First-principles data

Within r²SCAN, the Ba-Sr-Sn compound BaSr3Sn2 (Pmc21) (remark: signs depend on the cell's orientation) is found to have a d15 of 6.6 pC/N, a d24 of -4.6 pC/N, a d31 of 0.7 pC/N, a d32 of -4.3 pC/N and a d33 of 5.2 pC/N.
mercury vanadium oxide (HgVO3) (P-1) was studied in r2SCAN+rVV10, where its average phonon frequency of the Hg atoms equals 81 1/cm, its average phonon frequency of the V atoms equals 379 1/cm and its average phonon frequency of the O atoms equals 430 1/cm.
Within r2SCAN+U, samarium titanium oxide (SmTiO3) (Pnma) (at a temperature of 300 K) is found to have a phonon frequency below which 50% of the heat is carried for a grain size of 100 nm of 76 1/cm and a phonon frequency below which 90% of the heat is carried for a grain size of 100 nm of 324 1/cm.
elpasolite Cs2NaYF6 was studied in r²SCAN, where its vibrational free energy F_vib at T = 50 K equals 34 meV atom⁻¹, its vibrational free energy F_vib at T = 100 K equals 29 meV atom⁻¹, its vibrational free energy F_vib at T = 200 K equals 9 meV atom⁻¹, its vibrational free energy F_vib at T = 298 K equals -21 meV atom⁻¹, its vibrational free energy F_vib at T = 600 K equals -157 meV atom⁻¹ and its vibrational free energy F_vib at T = 1000 K equals -396 meV atom⁻¹.
scandium selenide (Sc2Se3) (C2/c) (at a temperature of 600 K) was studied in r²SCAN, where its κ_L along a equals 1.8 W m-1 K-1, its b-axis lattice thermal conductivity equals 1.9 W m-1 K-1 and its LTC along the c-axis equals 2.2 W m-1 K-1.
spinel Lu2MgS4 (at a temperature of 300 K) was studied in r²SCAN, where its phonon frequency below which 50% of the heat is carried for a grain size of 100 nm equals 55 1/cm and its phonon frequency below which 90% of the heat is carried for a grain size of 100 nm equals 105 1/cm.
Within r²SCAN, zinc aluminum telluride (ZnAl2Te4) (P-42m) is found to have a NLO coefficient d_powder of 31.5 pm/V, a largest nonlinear optical coefficient d with fundamental and second harmonic polarised in the same direction of 43.0 pm/V and a Miller's delta of 0.119 pm/V.
Na2Cr2TiS6 (C2/m) (at 300 K) was studied in r²SCAN, where its a-axis κ_ph within one 100 nm crystallite equals 3.4 W m-1 K-1, its intragrain lattice thermal conductivity along b for a grain size of 100 nm equals 3.0 W m-1 K-1 and its lattice thermal conductivity along the c axis within a single 100 nm grain equals 1.3 W m-1 K-1.
Within r2SCAN+U, SrLaMnTaO6 (Pc) is found to have a square root of the per-axis mean-square displacement (MSD) of Sr at 298 K of 0.084 Å, a square root of the per-axis mean-square displacement (MSD) of La at 298 K of 0.079 Å, a square root of the per-axis mean-square displacement (MSD) of Mn at 298 K of 0.075 Å, a square root of the per-axis mean-square displacement (MSD) of Ta at 298 K of 0.060 Å and a square root of the per-axis mean-square displacement (MSD) of O at 298 K of 0.089 Å.
PdS2O7 (P21/c) was studied in r2SCAN and HSE06, where its frequency of the highest polar LO mode equals 1330 1/cm.
Within r²SCAN, TlInS2-III is found to have an avg. on-site spring constant k of Tl of 25 N/m, an avg. on-site spring constant k of In of 111 N/m and an avg. on-site spring constant k of S of 85 N/m.
Within r2SCAN+rVV10, PtSeS (C2/m) is found to have a vibrational free energy F_vib at T = 50 K of 38 meV atom⁻¹, a vibrational free energy F_vib at T = 100 K of 35 meV atom⁻¹, a vibrational free energy F_vib at T = 200 K of 20 meV atom⁻¹, a vibrational free energy F_vib at T = 298 K of -6 meV atom⁻¹, a vibrational free energy F_vib at T = 600 K of -126 meV atom⁻¹ and a vibrational free energy F_vib at T = 1000 K of -344 meV atom⁻¹.
Within HSE06+SOC, holes in cubic Hf3N4 (I-43d) is found to have a thermopower at 900 K for a doping level of 1e+18 cm⁻³ of 662 uV/K, a thermopower at 900 K for a doping level of 1e+19 cm⁻³ of 465 uV/K, a thermopower at 900 K for a doping level of 1e+20 cm⁻³ of 272 uV/K and a thermopower at 900 K for a doping level of 1e+21 cm⁻³ of 121 uV/K.
Within r²SCAN, GaPO3Se (P1) (remark: signs depend on the cell's orientation) is found to have a second-order nonlinear coefficient d13 of 3.78 pm/V, a second-order nonlinear coefficient d33 of -2.56 pm/V, a second-order nonlinear coefficient d12 of -1.82 pm/V, a second-order nonlinear coefficient d14 of 1.31 pm/V, a second-order nonlinear coefficient d11 of -1.17 pm/V and a second-order nonlinear coefficient d16 of 0.65 pm/V.
Al10Si2O19 (Pm) was studied in r²SCAN (remark: signs depend on the cell's orientation), where its d11 equals -0.1 pC/N, its d12 equals -0.1 pC/N, its d13 equals 0.4 pC/N, its d15 equals -0.4 pC/N, its d24 equals 2.5 pC/N and its d26 equals -1.2 pC/N.
AgHg2BS4 (Pmn21) was studied in r2SCAN+SOC (remark: The undoped crystal's own electrons and holes change the coefficient by 10 μV/K or more up to 10¹⁸ per cm³ at 900 K, and the second set's often at heavier doping and lower temperature too. Those values hang on the gap, and on giving electrons and holes the same relaxation time. r2SCAN usually makes a gap too narrow. HSE06 gives these bands a gap of 1.63 eV), where its thermoelectric power of the undoped crystal parallel to the a axis at 600 K equals -674 uV/K, its thermoelectric power of the undoped crystal parallel to the a axis at 900 K equals -465 uV/K, its intrinsic b-axis thermopower at 600 K equals -579 uV/K, its intrinsic b-axis thermopower at 900 K equals -415 uV/K, its c-axis Seebeck coefficient α_c (undoped, T = 600 K) equals -693 uV/K and its c-axis Seebeck coefficient α_c (undoped, T = 900 K) equals -471 uV/K.
Holes in SbAs3Se6 (P21/m) was studied in r2SCAN+SOC (remark: The undoped crystal's own electrons and holes change the coefficient by 10 μV/K or more up to 10¹⁸ per cm³ at 600 K and up to 10¹⁹ at 900 K, and the second set's often at heavier doping and lower temperature too. Those values, of which some even have their sign reversed, hang on the gap, and on giving electrons and holes the same relaxation time. r2SCAN usually makes a gap too narrow. HSE06 gives these bands a gap of 0.91 eV), where its thermopower at 300 K for a doping level of 1e+18 cm⁻³ equals 540 uV/K, its thermopower at 300 K for a doping level of 1e+19 cm⁻³ equals 343 uV/K, its thermopower at 300 K for a doping level of 1e+20 cm⁻³ equals 160 uV/K and its thermopower at 300 K for a doping level of 1e+21 cm⁻³ equals 21 uV/K.
Within r2SCAN+rVV10, TbAg(C2O4)(SO4)·H2O (C2/m) is found to have a shortest H–O distance of 0.97 Å, a shortest C–O distance of 1.25 Å, a shortest S–O distance of 1.46 Å, a shortest Ag–O distance of 2.25 Å and a shortest Tb–O distance of 2.28 Å.
barium magnesium molybdenum oxide (Ba3MgMo2O9) (C2) was studied in r2SCAN+U and HSE06 (remark: signs depend on the cell's orientation), where its e14 coefficient equals 0.18 C/m², its e16 coefficient equals -0.10 C/m², its e21 coefficient equals -0.58 C/m², its e22 coefficient equals -0.18 C/m², its e23 coefficient equals -1.04 C/m² and its e25 coefficient equals 0.28 C/m².
Within r²SCAN, calcium gallium nitride (Ca6GaN5) (P63/mcm) is found to have a gravimetric heat capacity at constant volume (298 K) of 0.658 J/(g K).
Within HSE06+SOC, electrons in ScP3O9 (Cc) (remark: The electrons are so heavy that they may hop rather than move in bands, which the calculation assumes) is found to have a max. power factor/τ (T = 300 K) of 5.5 ×10¹⁰ W/(m K² s), a max. power factor/τ (T = 600 K) of 5.5 ×10¹⁰ W/(m K² s) and a max. power factor/τ (T = 900 K) of 4.8 ×10¹⁰ W/(m K² s).
the U-Fe-Ga compound U4FeGa12 (Im-3m) was studied in r²SCAN, where its average phonon frequency of the U atoms equals 107 1/cm, its average phonon frequency of the Fe atoms equals 200 1/cm and its average phonon frequency of the Ga atoms equals 144 1/cm.
Within r2SCAN+SOC, magnesium mercury selenide (MgHgSe2) (P3m1) (remark: The undoped crystal's own electrons and holes change the coefficient by 10 μV/K or more up to 10¹⁸ per cm³ at 600 K and up to 10¹⁹ at 900 K, and the second set's often at heavier doping and lower temperature too. Those values, of which some even have their sign reversed, hang on the gap, and on giving electrons and holes the same relaxation time. r2SCAN usually makes a gap too narrow. HSE06 gives these bands a gap of 1.03 eV) is found to have a thermoelectric power of the undoped crystal parallel to the a axis at 600 K of -395 uV/K, a thermoelectric power of the undoped crystal parallel to the a axis at 900 K of -260 uV/K, a c-axis Seebeck coefficient α_c (undoped, T = 600 K) of -531 uV/K and a c-axis Seebeck coefficient α_c (undoped, T = 900 K) of -368 uV/K.
The Al 2p core level of gallium aluminum oxide (Ga3AlO6) (P-1) (reference: aluminium, in space group 225) was studied in r²SCAN, where its binding energy with respect to the top of the valence band equals 72.19 eV, its core-level ΔE_b equals -0.51 eV, its core-level shift in the initial-state approximation equals -2.83 eV and its relaxation contribution to the binding energy shift equals 2.31 eV.